First-principles data

formula & symmetry & case & theory & remark & result \\
\hline
clean copper (111) surface & - & reaction RuO4 → RuO3* + O* at a full inhibitor layer of butylphosphonic acid (bound by BuPO3H2 → PC4H10O3* + ½ H2; 5.4 per nm²), less one molecule per cell,, 1.48 nm² slab cell, gas phase at 10 Pa & transition-state theory on r²SCAN+rVV10 & not checked against measurements; from a constrained structure, not a true saddle; the inhibitors move aside, over an unknown barrier; the reference layer relaxed to a lower form; the top may be a constrained point on the way into the layer; with estimated vibrations & log10 of the reverse rate constant in s⁻¹ (250 °C) -1.3 \\
amorphous Al2O3 with 7.2 OH per nm² & - & HfCl4 adsorbed on a full inhibitor layer of ethanol (bound by EtOH + OH* → C2H5O* + H2O; 5.4 per nm²), less one molecule per cell,, 1.11 nm² cell & transition-state theory on rev-vdW-DF2//r²SCAN+rVV10 & not checked against measurements; one patch of a glass that a learned potential made; the slab has a lower form; with estimated vibrations & Arrhenius activation energy of molecular desorption (250 °C) 1.25 eV; log10 of the rate constant of molecular desorption in s⁻¹ (150 °C) 2.8; log10 of the rate constant of molecular desorption in s⁻¹ (250 °C) 5.6; log10 of the rate constant of molecular desorption in s⁻¹ (350 °C) 7.6 \\
InGaZnO4 (amorphous, low density, 4.75 g/cm³) & - & O atom (bonded to 2 In and 1 Zn at 1.90 to 2.14 Å), defect-free quenched configuration #1 & LAK on r²SCAN geometries & such values missed their lab check; a learned potential made the glass & quadrupole coupling C_Q of ¹⁷O 4.42 MHz \\
zircon-type hafnium silicate & - & oxygen monovacancy (VO), charge -1, spin 1/2, about Cs symmetry, nucleus: O with 1 Si at 1.62 Å and 2 Hf at 2.10 to 2.24 Å, 2.24 Å from the atom with the most spin, mean of 2 alike & HSE06 & this charge is never the stable one & principal ¹⁷O hyperfine value (smallest in size) -7.73 MHz; principal ¹⁷O hyperfine value (middle in size) -7.91 MHz; principal ¹⁷O hyperfine value (largest in size) -19.5 MHz; core-polarization part of the isotropic ¹⁷O hyperfine coupling 2.58 MHz \\
the gas-phase dissociative ionization e⁻ + PdF4 → PdF3⁺ + F + 2 e⁻ & - & - & CCSD(T)//ωB97X-D3(BJ) & not checked against measurements; a ground state's spin is unsure & thermochemical threshold energy at 0 K 13.79 eV \\
amorphous phase of In-Ga-Zn-O with 1:2:1 cation stoichiometry & - & O atom (bonded to 3 In and 1 Ga at 1.94 to 2.46 Å), defect-free quenched configuration #4 & HSE06 on r²SCAN geometries & such values missed their lab check; a learned potential made the glass & quadrupole coupling C_Q of ¹⁷O 2.63 MHz \\
ruthenium & #194 & Ru vacancy at the (10-10) unstable stacking fault along the 1/3[-12-10] slip path & r2SCAN & - & relaxation volume (far from the fault) -4.1 Å³ \\
bare TiN(100) & - & reaction RuO4 → RuO4* (between the inhibitors) at a full inhibitor layer of benzotriazole (bound by benzotriazole → C6H4N3* + ½ H2; 5.0 per nm²), 1.78 nm² cell & r²SCAN+rVV10 & not checked against measurements & reaction energy (from the separated reactants to the adsorbed products) -3.51 eV \\
tetragonal (P42/nmc) ZrO2 with Si on 6.25% of the cation sites & - & clamped to the polar phase's (001) plane at -3% biaxial strain, in its own lowest orientation, one quasi-random Zr30Si2O64 cell & r²SCAN+rVV10 & the tetragonal cell is distorted, and is tetragonal only on average & volume per cation site 33.17 Å³; mean in-plane stress (positive if tensile) -5.5 GPa \\
Langmuir–Hinshelwood step Al(CH3)(a) + H(a) → Al(a) + CH4(a) on the Al-terminated (110) face of Al3Ti & - & - & RPBE//rev-vdW-DF2 & a lower path, on which other bonds change too, may exist & activation barrier from the separately adsorbed reactants 1.78 eV \\
gas-phase dissociative electron attachment e⁻ + CH2Ph → C7H6 (SMILES [CH]c1ccccc1) + H⁻ & - & parent molecule: benzyl radical & B2GP-PLYP-D3(BJ)//ωB97X-D3(BJ) & not checked against measurements; spin-contaminated; a ground state's spin is unsure & thermochemical threshold energy at 0 K 4.15 eV \\
oxidation of the SiGe model compound Ge(GeH3)2(SiH3)–H at the Ge–H bond with HO2⁻ in aqueous solution & - & one-step oxidation pathway at c_etchant = 1 M, model with 3 additional explicit H₂O & r²SCAN-D4/SMD//B3LYP-D4 & this method missed its lab check & Gibbs energy of the reactant complex relative to the separated reactants (25 °C) 14.4 kJ/mol; Gibbs energy of the transition state relative to the separated reactants (Ge-O forms, H-O forms, Ge-H breaks and O-O breaks, 25 °C) 66.7 kJ/mol; Gibbs energy of the product complex relative to the separated reactants (25 °C) -332.6 kJ/mol \\
rock salt-type AlN:Zn,Ti (4.17% Zn, 4.17% Ti, relative to all cations) & - & stress-free, Al44Zn2Ti2N48 SQS supercell, one configuration & r²SCAN+rVV10 & - & mean Bader charge of Al 2.54 e; mean Bader charge of Ti 2.12 e; mean Bader charge of Zn 1.22 e; mean Bader charge of N -2.47 e \\
Ga2O3 in the amorphous state & - & Ga atom (bonded to 5 O; to 4 O without the defect; 2.97 Å from the defect) at interstitial H (charge -1; as a hydroxyl; nearest metals Ga at 2.5 Å, Ga at 2.5 Å, Ga at 2.8 Å, Ga at 3.0 Å and Ga at 3.0 Å) & r2SCAN & not checked against measurements; a learned potential made the glass; metals trap two of the electrons, and in HSE06 such forms are almost never as stable as charge +1; includes a lasting rearrangement of the glass; without the cell's charged background, about 0.2 eV higher per unit of positive charge; with the core hole its sign may differ & initial-state Ga 1s binding-energy shift (relative to its element's mean in the defect-free film) -0.69 eV; initial-state Ga 1s binding-energy shift (relative to the same atom without the defect) -0.44 eV \\
single Ir adatom at an A-type step on Ir(111) with 50% Mg in the edge row, at every other site & - & - & transition-state theory on r²SCAN+rVV10 & this method missed its lab check on barriers; the adatom is metastable, as it's lower once it enters or rearranges the surface; the added element's arrangement is assumed; the prefactor is assumed, and may be tenfold off & rate per path of descending the step by exchange (25 °C) 2.3e+09 s⁻¹; rate per path of descending the step by exchange (100 °C) 9.3e+09 s⁻¹; rate per path of descending the step by exchange (250 °C) 4.7e+10 s⁻¹; rate per path of descending the step by exchange (400 °C) 1.2e+11 s⁻¹ \\
gas-phase abstraction reaction of H atoms with PtCl2(CO)2 to give PtCl(CO)2 and HCl & - & - & CCSD(T)//ωB97X-D3(BJ) & the same calculation in ωB97M-V missed its lab check on activation energies; strong spin-orbit coupling is left out; its basis overbinds saddles with such heavy atoms, so the barrier is probably too low & activation enthalpy at 298 K (from separated reactants, doublet path) -45.2 kJ/mol \\